{"formula": "ε-FeSi", "sg": "P213", "case": "+1% biaxial strain in the (111) plane", "xc": "GW (G0W0@PBE)", "computed band gap E_g [eV]": 0.29, "observed": "unstrained FeSi (B20, P213): band gap 0.05 eV (at low temperature, approximate)"}
{"formula": "rhombohedral Cs4InNbBr12", "sg": "No. 166", "xc": "HSE06@PBE", "computed band gap E_g [eV]": 2.05}
{"formula": "rhombohedral ordered Mg0.5Zn0.5O", "sg": "No. 166", "case": "+2.4% (0001) biaxial strain", "xc": "HSE06@PBE", "computed band gap E_g [eV]": 4.22, "observed": "Mg0.5Zn0.5O (alloy): band gap 4.5 eV (film, metastable solid solution)"}
{"formula": "Ti2CO2", "sg": "I-4m2", "xc": "r2SCANh", "computed band gap E_g [eV]": 1.81}
{"formula": "monoclinic GeSiN2O", "sg": "No. 9", "case": "-2% axial strain in the [010] direction", "xc": "GLLB-SC", "computed band gap E_g [eV]": 6.17}
{"formula": "α-NaOH", "sg": "Cmcm", "case": "+4.5% biaxial strain in the (001) plane", "xc": "GW (G0W0@PBE)", "computed band gap E_g [eV]": 5.55}
{"formula": "tetragonal PbCaZr2O6", "sg": "No. 123", "xc": "DFT-LDA", "computed band gap E_g [eV]": 2.75}
{"formula": "cubic SrSnO3", "sg": "No. 221", "xc": "PBE0", "computed band gap E_g [eV]": 3.88, "observed": "SrSnO3 (orthorhombic perovskite, Pnma): band gap 4.27 eV (indirect)"}
{"formula": "Pt3S4Se2", "sg": "P-3m1", "xc": "HSEsol", "computed band gap E_g [eV]": 0.42}
{"formula": "monoclinic PbCd6HgSe8", "sg": "No. 6", "case": "+1% (001) biaxial strain", "xc": "HSE06@PBE", "computed band gap E_g [eV]": 0.79}
{"formula": "InAlPSb", "sg": "R3m", "xc": "HSE06 hybrid DFT", "computed band gap E_g [eV]": 0.89}
{"formula": "Na2LiInF6", "sg": "Fm-3m", "xc": "HSE06@PBE", "computed band gap E_g [eV]": 7.10}
{"formula": "Cs2Zn2Cl3Br3", "sg": "P-6m2", "case": "+2.4% biaxial strain in the (10-10) plane, other dimensions held", "xc": "PBE0@PBE", "computed band gap E_g [eV]": 5.39}
{"formula": "zinc-blende Si0.5Ge0.5", "sg": "No. 216", "xc": "HSEsol", "computed band gap E_g [eV]": 1.11, "observed": "Si0.5Ge0.5 (alloy, amorphous): optical gap 1.45 eV (film, hydrogenated a-Si,Ge:H, about 50 at.% Ge, glow discharge, Tauc plot)"}
{"formula": "W2Re", "sg": "Fmmm", "case": "-1% biaxial strain in the (001) plane", "xc": "DFT (PBE)", "computed band gap E_g [eV]": 0.00}
{"formula": "tetragonal RbAgO", "sg": "No. 139", "case": "using the CsAgO cell parameters", "xc": "HSE06@PBE", "computed band gap E_g [eV]": 2.91}
{"formula": "orthorhombic SiO2", "sg": "No. 46", "xc": "HSE06@PBE", "computed band gap E_g [eV]": 7.44, "observed": "SiO2 (quartz, P3121): band gap 9.0 eV (approximate)"}
{"formula": "Ga3AlAs3Sb", "sg": "Pmm2", "xc": "DFT-LDA", "computed band gap E_g [eV]": 0.39}
{"formula": "cubic ZnIn2S4", "sg": "No. 227", "case": "+0.8% axial strain in the [111] direction", "xc": "DFT (PBE)", "computed band gap E_g [eV]": 1.59, "observed": "unstrained ZnIn2S4 (spinel, Fd-3m): band gap 2.4 eV (80 K, photoluminescence and resonant Raman)"}
{"formula": "monoclinic Bi4O3S3", "sg": "No. 10", "case": "using the Y4O3S3 cell parameters", "xc": "HSE06 hybrid DFT", "remark": "doubtful: a control may not isolate what it is meant to, or may not be quite as described", "computed band gap E_g [eV]": 0.83}
{"formula": "trigonal MoSTe", "sg": "No. 156", "case": "+2% (0001) biaxial strain", "xc": "HSE06 hybrid DFT", "remark": "doubtful: the step to a band edge, which was taken from another method's bands, may not hold here", "computed band gap E_g [eV]": 0.00}
{"formula": "orthorhombic ordered Ta1.5Nb0.5O5", "sg": "No. 38", "xc": "PBE0@PBE", "computed band gap E_g [eV]": 5.28}
{"formula": "monoclinic ZrSn3S8", "sg": "No. 12", "xc": "PBE0@PBE", "remark": "doubtful: the k-points may have missed a band edge, or a crossing of bands", "computed band gap E_g [eV]": 1.57}
{"formula": "Pb2SbAuTe5", "sg": "P3m1", "xc": "DFT (PBEsol)", "computed band gap E_g [eV]": 0.00}